Calculated properties

| crystal | symmetry | system | functional | remark | result |
|---|---|---|---|---|---|
| BaCu3O4(001) surface | Cmmm | - | RPBE | on (001), next to Ba, Cu and O | RPBE activation energy for H2 dissociation from the gas phase 0.79 eV; transition-state energy E_TS for dissociative adsorption of H2 with the RPBE functional 0.79 eV |
| Mn2Pd3 | I4/mmm | (001) surface | RPBE | on (001), next to Pd | RPBE activation energy for H2 dissociation from the gas phase 0.36 eV; transition-state energy E_TS for dissociative adsorption of H2 with the RPBE functional 0.36 eV |
| Mn7GeN2(001) surface | P4/mmm | - | RPBE | on the Mn2N side of (001), next to Mn | RPBE activation energy for H2 dissociation from the gas phase 0.493 eV; transition-state energy E_TS for dissociative adsorption of H2 with the RPBE functional 0.49 eV; DFT-RPBE energy of side-by-side H2 dissociation products -0.11 eV |
| CsCl-type RuSi | Pm-3m | (110) surface | RPBE | on (110), nearest to Ru | RPBE activation energy for H2 dissociation from the gas phase 0.16 eV |
| CeIn3 | Pm-3m | (111) surface | RPBE | on (111), next to Ce and In | RPBE activation energy for H2 dissociation from the gas phase 0.435 eV; activation barrier E_a for H2(ads) dissociation calculated with the RPBE functional 0.52 eV; transition-state energy E_TS for dissociative adsorption of H2 with the RPBE functional 0.43 eV; DFT-RPBE energy of side-by-side H2 dissociation products 0.11 eV |
| BaPt2SnSb(100) surface | P2_1/m | - | RPBE | on (100), next to Pt | RPBE activation energy for H2 dissociation from the gas phase 0.49 eV; transition-state energy E_TS for dissociative adsorption of H2 with the RPBE functional 0.49 eV; DFT-RPBE energy of side-by-side H2 dissociation products 0.21 eV |
| FeAl | P4/mmm | (101) surface | RPBE | on (101), nearest to Fe | RPBE activation energy for H2 dissociation from the gas phase 0.19 eV; transition-state energy E_TS for dissociative adsorption of H2 with the RPBE functional 0.19 eV |
| ScNiIn(001) surface | Pmma | - | RPBE | on (001), next to Ni | RPBE activation energy for H2 dissociation from the gas phase 0.51 eV; transition-state energy E_TS for dissociative adsorption of H2 with the RPBE functional 0.51 eV; DFT-RPBE energy of side-by-side H2 dissociation products 0.42 eV |
| Gd2Tl3Sn3(001) surface | Pmmm | - | RPBE | on the GdSn side of (001), next to Gd and Sn | RPBE activation energy for H2 dissociation from the gas phase 0.74 eV; transition-state energy E_TS for dissociative adsorption of H2 with the RPBE functional 0.74 eV |
| Fe3Pd4(001) surface | I4/mmm | - | RPBE | on (001), next to Pd | RPBE activation energy for H2 dissociation from the gas phase 0.46 eV; transition-state energy E_TS for dissociative adsorption of H2 with the RPBE functional 0.46 eV |
| Ti2NbC3 | Pnma | (010) surface | RPBE | on (010), next to C and Nb | RPBE activation energy for H2 dissociation from the gas phase 0.79 eV; transition-state energy E_TS for dissociative adsorption of H2 with the RPBE functional 0.79 eV; DFT-RPBE energy of side-by-side H2 dissociation products 0.64 eV |
| BaCu2BiSb(112) surface | P4/nmm | - | RPBE | on (112), next to Cu | RPBE activation energy for H2 dissociation from the gas phase 0.82 eV; transition-state energy E_TS for dissociative adsorption of H2 with the RPBE functional 0.82 eV |
| Ni2InGe(001) surface | P2_1/m | - | RPBE | on (001), next to Ni | RPBE activation energy for H2 dissociation from the gas phase 0.62 eV; transition-state energy E_TS for dissociative adsorption of H2 with the RPBE functional 0.62 eV |
| Y3GaO(010) surface | Cmcm | - | RPBE | on (010), next to Y | RPBE activation energy for H2 dissociation from the gas phase 0.04 eV; transition-state energy E_TS for dissociative adsorption of H2 with the RPBE functional 0.04 eV; DFT-RPBE energy of side-by-side H2 dissociation products -1.59 eV |
| Zr2NbB6(10-13) surface | P6/mmm | - | RPBE | on (10−13), next to B and Nb | RPBE activation energy for H2 dissociation from the gas phase 0.23 eV; activation barrier E_a for H2(ads) dissociation calculated with the RPBE functional 0.40 eV; transition-state energy E_TS for dissociative adsorption of H2 with the RPBE functional 0.23 eV |
| Cu3O2(BO3) | P2_1/c | (100) slab | RPBE | on (100), next to Cu | RPBE activation energy for H2 dissociation from the gas phase 0.50 eV; transition-state energy E_TS for dissociative adsorption of H2 with the RPBE functional 0.50 eV |